Calculated properties

When Ag2SnS2Cl2 in R-3m is calculated with DFT-r2SCAN, the magnetic moment is 0.00 μB per atom. When Sr2MgTeO6 in C2/m is calculated with DFT-r2SCAN, the density is 5.65 g/cm³, the energy above competing phases is -64 meV/atom and the cohesive energy is 5.01 eV/atom. When Ag2Ga2Te3Se in C2 is calculated with DFT-HSE06, the computed least direct gap is 1.26 eV. We ran DFT-r2SCAN on ScSbTe3 in R3m and found that its bulk modulus is 25 GPa.